DFT results

gallium arsenide, Cu at the Ga position (Cu_Ga), total magnetic moment 1 μB for q = -1 and 0 μB for q = -2 / HISS (remark: such values missed their lab check) / ΔE_rel at q = -1, initial geometry q = -2 0.11 eV / Huang–Rhys factor on the q = -1 potential energy surface, starting from the q = -2 structure 7.2 / effective vibrational energy ħΩ of the charge -1 state along the -1/-2 configuration coordinate 15 meV / ΔE_rel at q = -2, initial geometry q = -1 0.12 eV / Huang–Rhys factor on the q = -2 potential energy surface, starting from the q = -1 structure 7.5 / effective vibrational energy ħΩ of the charge -2 state along the -1/-2 configuration coordinate 15 meV
monoclinic HfO2 [P21/c], vacancy of O next to interstitial H, on the O site with 3 Hf neighbours at a mean 2.08 Å, net spin 0 μB at charge +1 and 1 μB at charge 0 / HISS (remark: one charge is never the lowest (negative U); from an extrapolated curve; such values missed their lab check) / ΔE_rel at q = 0, initial geometry q = +1 0.87 eV / Huang–Rhys factor on the q = 0 potential energy surface, starting from the q = +1 structure 22
α-alumina, Mg at the Al position (Mg_Al), total magnetic moment 1 μB for q = 0 and 0 μB for q = -1 / r²SCAN (remark: depends on the cell's size; from an extrapolated curve; such values missed their lab check) / ΔE_rel at q = 0, initial geometry q = -1 0.43 eV / Huang–Rhys factor on the q = 0 potential energy surface, starting from the q = -1 structure 4.3
monoclinic gallium oxide, C at the O position next to a H interstitial defect (C_O–H_i), O site, CN = 3 (Ga), d_avg = 1.91 Å, M = 0 μB (q = +3), 1 μB (q = +2), metastable at q = +3 / DD-r²SCAN (remark: it has rearranged away from the named sites; one charge is never the lowest (negative U); such values missed their lab check) / ΔE_rel at q = +3, initial geometry q = +2 1.72 eV / Huang–Rhys factor on the q = +3 potential energy surface, starting from the q = +2 structure 47 / effective vibrational energy ħΩ of the charge +3 state along the +3/+2 configuration coordinate 33 meV / ΔE_rel at q = +2, initial geometry q = +3 1.57 eV / Huang–Rhys factor on the q = +2 potential energy surface, starting from the q = +3 structure 45 / effective vibrational energy ħΩ of the charge +2 state along the +3/+2 configuration coordinate 31 meV
ordered Hf0.5Zr0.5O2 [#7], oxygen–zirconium divacancy (v_O–v_Zr), O site, 2 Hf + 1 Zr neighbours at a mean 2.11 Å, net moment 1 μB at charge +1 and 0 μB at charge 0, metastable form at charge 0 / HISS (remark: such values missed their lab check) / ΔE_rel at q = +1, initial geometry q = 0 1.67 eV / Huang–Rhys factor on the q = +1 potential energy surface, starting from the q = 0 structure 40 / effective vibrational energy ħΩ of the charge +1 state along the +1/0 configuration coordinate 38 meV / ΔE_rel at q = 0, initial geometry q = +1 1.72 eV / Huang–Rhys factor on the q = 0 potential energy surface, starting from the q = +1 structure 39 / effective vibrational energy ħΩ of the charge 0 state along the +1/0 configuration coordinate 41 meV
rutile SnO2 [P42/mnm], N on O's site, net spin 2 μB at charge +3 and 1 μB at charge +2 / r²SCAN (remark: it has rearranged away from the named sites; one charge is never the lowest (negative U); one charge would lose its carrier to a band; from an extrapolated curve; such values missed their lab check) / ΔE_rel at q = +3, initial geometry q = +2 1.27 eV / Huang–Rhys factor on the q = +3 potential energy surface, starting from the q = +2 structure 37
zinc-blende AlAs [F-43m], Ti on Al's site, net spin 0 μB at charge +1 and 1 μB at charge 0 / HSE06 (remark: such values missed their lab check) / ΔE_rel at q = +1, initial geometry q = 0 0.18 eV / Huang–Rhys factor on the q = +1 potential energy surface, starting from the q = 0 structure 6.5 / effective vibrational energy ħΩ of the charge +1 state along the +1/0 configuration coordinate 26 meV / ΔE_rel at q = 0, initial geometry q = +1 0.18 eV / Huang–Rhys factor on the q = 0 potential energy surface, starting from the q = +1 structure 6.5 / effective vibrational energy ħΩ of the charge 0 state along the +1/0 configuration coordinate 26 meV
sinoite (disilicon dinitride oxide), N-on-O antisite defect (N_O), μ_tot(q = +1) = 2 μB, μ_tot(q = 0) = 1 μB, q = 0 in a metastable atomic configuration / HISS (remark: such values missed their lab check) / ΔE_rel at q = +1, initial geometry q = 0 1.08 eV / Huang–Rhys factor on the q = +1 potential energy surface, starting from the q = 0 structure 18 / effective vibrational energy ħΩ of the charge +1 state along the +1/0 configuration coordinate 51 meV / ΔE_rel at q = 0, initial geometry q = +1 1.24 eV / Huang–Rhys factor on the q = 0 potential energy surface, starting from the q = +1 structure 20 / effective vibrational energy ħΩ of the charge 0 state along the +1/0 configuration coordinate 56 meV
cubic diamond (carbon), divacancy (v_C–v_C), total magnetic moment 1 μB for q = -1 and 0 μB for q = -2 / HSE06 (remark: the spin is unsure; may be a broken-symmetry spin state; such values missed their lab check) / ΔE_rel at q = -1, initial geometry q = -2 0.08 eV / Huang–Rhys factor on the q = -1 potential energy surface, starting from the q = -2 structure 1.1 / effective vibrational energy ħΩ of the charge -1 state along the -1/-2 configuration coordinate 79 meV / ΔE_rel at q = -2, initial geometry q = -1 0.08 eV / Huang–Rhys factor on the q = -2 potential energy surface, starting from the q = -1 structure 1.0 / effective vibrational energy ħΩ of the charge -2 state along the -1/-2 configuration coordinate 77 meV
hexagonal La2O3 [P-3m1], Ge on La's site, net spin 1 μB at charge 0 and 0 μB at charge -1, in a metastable form at charge -1 / HISS (remark: one charge is never the lowest (negative U); such values missed their lab check) / ΔE_rel at q = 0, initial geometry q = -1 1.86 eV / ΔE_rel at q = -1, initial geometry q = 0 1.95 eV
alpha-quartz SiO2 [P3221], P on Si's site next to a vacancy of Si, net spin 1 μB at charge 0 and 0 μB at charge -1, in a metastable form at charge 0 / r²SCAN (remark: such values missed their lab check) / ΔE_rel at q = 0, initial geometry q = -1 1.05 eV / ΔE_rel at q = -1, initial geometry q = 0 1.84 eV
zinc oxide, Te at the O position (Te_O), total magnetic moment 0 μB for q = +2 and 1 μB for q = +1 / r²SCAN (remark: one charge would lose its carrier to a band; from an extrapolated curve; such values missed their lab check) / ΔE_rel at q = +2, initial geometry q = +1 0.60 eV / ΔE_rel at q = +1, initial geometry q = +2 1.76 eV
IGZO [#10], Al at the Zn position next to a missing In atom (Al_Zn–v_In), cations ordered, In site, first shell of 6 O with mean distance 2.19 Å, m_tot = 1 μB at q = -1 and 0 μB at q = -2 / HSE06 (remark: from an extrapolated curve; such values missed their lab check) / ΔE_rel at q = -1, initial geometry q = -2 1.04 eV / Huang–Rhys factor on the q = -1 potential energy surface, starting from the q = -2 structure 32
β-silicon nitride, C at the Si position next to Ge at the Si position (C_Si–Ge_Si), μ_tot(q = +1) = 1 μB, μ_tot(q = 0) = 0 μB, q = 0 in a metastable atomic configuration / HSE06 (remark: from an extrapolated curve; such values missed their lab check) / ΔE_rel at q = +1, initial geometry q = 0 1.40 eV
gallium nitride, Fe at the Ga position next to a N interstitial (Fe_Ga–N_i), total magnetic moment 4 μB for q = 0 and 3 μB for q = -1 / DD-r²SCAN (remark: such values missed their lab check) / ΔE_rel at q = 0, initial geometry q = -1 0.48 eV / Huang–Rhys factor on the q = 0 potential energy surface, starting from the q = -1 structure 11 / effective vibrational energy ħΩ of the charge 0 state along the 0/-1 configuration coordinate 36 meV / ΔE_rel at q = -1, initial geometry q = 0 0.49 eV / Huang–Rhys factor on the q = -1 potential energy surface, starting from the q = 0 structure 11 / effective vibrational energy ħΩ of the charge -1 state along the 0/-1 configuration coordinate 38 meV
4H-silicon carbide, C-on-Si antisite defect next to a missing Si atom (C_Si–v_Si), one Si(h) and one Si(k) site, total magnetic moment 2 μB in charge state 0 and 3 μB in charge state -1, metastable configuration for charge 0 / HISS (remark: may be a broken-symmetry spin state; the spin is unsure; such values missed their lab check) / ΔE_rel at q = 0, initial geometry q = -1 0.27 eV / Huang–Rhys factor on the q = 0 potential energy surface, starting from the q = -1 structure 3.9 / effective vibrational energy ħΩ of the charge 0 state along the 0/-1 configuration coordinate 57 meV / ΔE_rel at q = -1, initial geometry q = 0 0.26 eV / Huang–Rhys factor on the q = -1 potential energy surface, starting from the q = 0 structure 3.8 / effective vibrational energy ħΩ of the charge -1 state along the 0/-1 configuration coordinate 55 meV
zinc-blende ZnS [F-43m], S on Zn's site, net spin 0 μB at charge +2 and 1 μB at charge +1 / DD-r²SCAN (remark: the spin is unsure; a lower electronic state was found; such values missed their lab check) / ΔE_rel at q = +2, initial geometry q = +1 0.52 eV / Huang–Rhys factor on the q = +2 potential energy surface, starting from the q = +1 structure 21 / effective vibrational energy ħΩ of the charge +2 state along the +2/+1 configuration coordinate 23 meV / ΔE_rel at q = +1, initial geometry q = +2 1.28 eV / Huang–Rhys factor on the q = +1 potential energy surface, starting from the q = +2 structure 69 / effective vibrational energy ħΩ of the charge +1 state along the +2/+1 configuration coordinate 18 meV
aluminum nitride, Pt at the Al position (Pt_Al), total magnetic moment 3 μB for q = 0 and 2 μB for q = -1 / r²SCAN (remark: such values missed their lab check) / ΔE_rel at q = 0, initial geometry q = -1 0.65 eV / Huang–Rhys factor on the q = 0 potential energy surface, starting from the q = -1 structure 25 / effective vibrational energy ħΩ of the charge 0 state along the 0/-1 configuration coordinate 19 meV / ΔE_rel at q = -1, initial geometry q = 0 0.60 eV / Huang–Rhys factor on the q = -1 potential energy surface, starting from the q = 0 structure 22 / effective vibrational energy ħΩ of the charge -1 state along the 0/-1 configuration coordinate 19 meV
ZrSiO4 [I41/amd], N on O's site, net spin 2 μB at charge +3 and 1 μB at charge +2, in a metastable form at charge +2 / DD-r²SCAN (remark: one charge is never the lowest (negative U); the same atoms are lower as another defect; such values missed their lab check) / ΔE_rel at q = +3, initial geometry q = +2 1.72 eV / ΔE_rel at q = +2, initial geometry q = +3 2.04 eV
magnesium oxide, Zn at the Mg position (Zn_Mg), total magnetic moment 1 μB for q = +1 and 0 μB for q = 0 / r²SCAN (remark: one charge would lose its carrier to a band; from an extrapolated curve; such values missed their lab check) / ΔE_rel at q = +1, initial geometry q = 0 0.52 eV / Huang–Rhys factor on the q = +1 potential energy surface, starting from the q = 0 structure 7.2
rutile TiO2 [P42/mnm], F on O's site, net spin 0 μB at charge +1 and 1 μB at charge 0 / HSE06 (remark: depends on the cell's size; from an extrapolated curve; such values missed their lab check) / ΔE_rel at q = 0, initial geometry q = +1 0.92 eV / Huang–Rhys factor on the q = 0 potential energy surface, starting from the q = +1 structure 26
cubic yttrium oxide [#206], Ti at the Y position (Ti_Y), Y site, CN = 6 (O), d_avg = 2.28 Å, M = 1 μB (q = +2), 0 μB (q = +1), metastable at q = +1 / HSE06 (remark: from an extrapolated curve; such values missed their lab check) / ΔE_rel at q = +2, initial geometry q = +1 1.16 eV / Huang–Rhys factor on the q = +2 potential energy surface, starting from the q = +1 structure 34
cadmium telluride, Pd at the Cd position (Pd_Cd), total magnetic moment 2 μB for q = 0 and 1 μB for q = -1 / HSE06 (remark: such values missed their lab check) / ΔE_rel at q = 0, initial geometry q = -1 0.19 eV / Huang–Rhys factor on the q = 0 potential energy surface, starting from the q = -1 structure 23 / effective vibrational energy ħΩ of the charge 0 state along the 0/-1 configuration coordinate 7 meV / ΔE_rel at q = -1, initial geometry q = 0 0.20 eV / Huang–Rhys factor on the q = -1 potential energy surface, starting from the q = 0 structure 23 / effective vibrational energy ħΩ of the charge -1 state along the 0/-1 configuration coordinate 7 meV
silicon, Ru interstitial defect (Ru_i), total magnetic moment 1 μB for q = +1 and 2 μB for q = 0 / HSE06 (remark: such values missed their lab check) / ΔE_rel at q = +1, initial geometry q = 0 0.03 eV / Huang–Rhys factor on the q = +1 potential energy surface, starting from the q = 0 structure 1.3 / effective vibrational energy ħΩ of the charge +1 state along the +1/0 configuration coordinate 22 meV / ΔE_rel at q = 0, initial geometry q = +1 0.03 eV / Huang–Rhys factor on the q = 0 potential energy surface, starting from the q = +1 structure 1.3 / effective vibrational energy ħΩ of the charge 0 state along the +1/0 configuration coordinate 22 meV